DFT results

Task: estimate the r2SCAN+rVV10 result for CSe2 (P63/mmc).
Answer: reflectance at 589 nm 41.46 %, refractive index at 589 nm 3.340, extinction coefficient at 589 nm 1.996, refractive index at 193 nm 0.820 and extinction coefficient at 193 nm 2.499